## single Mo adatom on one pseudomorphic layer of Rh grown on Cu(111)
DFT-PBEsol results
remark: not checked against measurements; the added element's arrangement is assumed
ΔE_hop, easy direction: 0.300 eV

## monoclinic (P21/c) ZrO2 with Se on 6.25% of the anion sites, fully relaxed Zr32O60Se4 supercell
DFT (r2SCAN) results
remark: not checked against measurements
theoretical energy gap (counting any defect levels): 2.07 eV